First-principles data

## ZrTiPt2Si2 (P-4m2)
MACE-MPA-0+D3(BJ) (machine-learned potential) results
elastic constant C44: 73.78 GPa
Poisson's ratio (Hill average): 0.346
longitudinal speed of sound in a polycrystal: 5.545 km/s
transverse speed of sound in a polycrystal: 2.692 km/s
elastic Debye temperature: 346.2 K